Simulation summary

[r²SCAN] monoclinic ordered Ga₂.₅Al₀.₅N₂As (Cm), P at the N position (site 2 of 4), substitution level 1/12: calculated ε(lowest unoccupied) − ε(highest occupied) = 0.000 eV
[vdW-DF2] tetragonal Sc₄CSn₂ (I4/mmm): calculated ε(lowest unoccupied) − ε(highest occupied) = 0.000 eV
[HSE06] triclinic Sn₂WMo₂S₁₀ (P1), neutral antisite S on the Mo sublattice, 30 atoms per supercell: calculated ε(lowest unoccupied) − ε(highest occupied) = 0.068 eV
[GGA-PBEsol] tetragonal copper indium telluride (CuInTe₂) (I4̄2d), Bi at the Te position, doped with 5% bismuth: calculated ε(lowest unoccupied) − ε(highest occupied) = 0.000 eV
[HISS] trigonal Ga₂Al₄As₃Sb₃ (P3m1), neutral antisite Ga on the As sublattice (next to 1 Al and 3 Ga), 48 atoms per supercell: calculated ε(lowest unoccupied) − ε(highest occupied) = 0.000 eV, largest atomic spin magnetic moment = 0.341 μB
[HSE06] trigonal InGa₂P₃ (P3m1), neutral H interstitial, 36 atoms per supercell: calculated ε(lowest unoccupied) − ε(highest occupied) = 0.000 eV
[LDA] InN (F-43m), Nb substituting for In, 1 in 16: calculated ε(lowest unoccupied) − ε(highest occupied) = 0.000 eV
[HSE06] In6AlP6Sb (R3m), neutral P vacancy (site 1 of 6), 42-atom cell: calculated ε(lowest unoccupied) − ε(highest occupied) = 0.000 eV
[r²SCAN] trigonal In₅AlN₅As (P3m1), neutral antisite Al on the In sublattice (site 1 of 5), 36 atoms per supercell: calculated ε(lowest unoccupied) − ε(highest occupied) = 0.000 eV
[HSE12s] monoclinic ScBi₂S₄Br (C2/m), Te at the Br position, substitution level 1/6: calculated ε(lowest unoccupied) − ε(highest occupied) = 1.113 eV, net spin magnetic moment per cell = 1 μB, largest atomic spin magnetic moment = 0.621 μB
[r²SCAN] L12 Pd₃Sn, Rh at the Sn position, substitution level 1/8: calculated ε(lowest unoccupied) − ε(highest occupied) = 0.000 eV
[HSE06] hexagonal Al₃AsSb₂ (P6₃mc), neutral native Sb interstitial, 48 atoms per supercell: calculated ε(lowest unoccupied) − ε(highest occupied) = 0.000 eV
[HSE06] YSb15 (R3m): calculated ε(lowest unoccupied) − ε(highest occupied) = 0.071 eV
[optB88-vdW] kesterite-type Cu₂ZnGeTe₄, Ga at the Cu position (site 1 of 2), substitution level 1/10: calculated ε(lowest unoccupied) − ε(highest occupied) = 0.000 eV
[GGA-PBEsol] monoclinic ordered Mg₀.₁₂₅Cd₀.₁₂₅Zn₀.₇₅O (Pm), P at the O position (site 5 of 8), substitution level 1/16: calculated ε(lowest unoccupied) − ε(highest occupied) = 0.000 eV
[r2SCAN+D3(BJ)-ATM] In4P2AsSb (P3m1): calculated ε(lowest unoccupied) − ε(highest occupied) = 0.000 eV
[HSE06+D3(BJ)] hexagonal zinc indium sulfide (P3̄m1), Hg at the In position (6-fold site), substitution level 1/12: calculated ε(lowest unoccupied) − ε(highest occupied) = 0.000 eV, largest atomic spin magnetic moment = 0.176 μB
[rVV10] TiSn2S2Se4 (P-3m1), Sc substituting for Ti, 1 in 4 (remark: doubtful: the moment doesn't fit the electron count, so bands are partly filled on this k-mesh): calculated ε(lowest unoccupied) − ε(highest occupied) = 0.000 eV
[DD-RSH-CAM] chalcopyrite AgAlS2 (I-42d), Pd substituting for Al, 1 in 8: calculated ε(lowest unoccupied) − ε(highest occupied) = 1.680 eV, net spin magnetic moment per cell = 3 μB, largest atomic spin magnetic moment = 1.224 μB
[DD-RSH-CAM] monoclinic Fr₂Ag₂HfSe₄ (C2), Pt at the Ag position (site 1 of 2), substitution level 1/8: calculated ε(lowest unoccupied) − ε(highest occupied) = 2.082 eV, net spin magnetic moment per cell = 1 μB, largest atomic spin magnetic moment = 0.562 μB
[HSE06] triclinic Li₂Sn₂Se₃ (P1̄), Mg at the Li position, substitution level 1/10: calculated ε(lowest unoccupied) − ε(highest occupied) = 0.000 eV
[GGA-PBEsol] ilmenite-type zinc metastannate (R3̄), Co at the Zn position, doped with 25% cobalt: calculated ε(lowest unoccupied) − ε(highest occupied) = 0.000 eV
[vdW-DF-C09] β-Y2Si2O7 (C2/m), Rh substituting for Si, 1 in 6: calculated ε(lowest unoccupied) − ε(highest occupied) = 0.571 eV
[HSE06] orthorhombic magnesium tetraboride (MgB₄) (Pnma), Ni at the B position (4-fold site), substitution level 1/32: calculated ε(lowest unoccupied) − ε(highest occupied) = 0.000 eV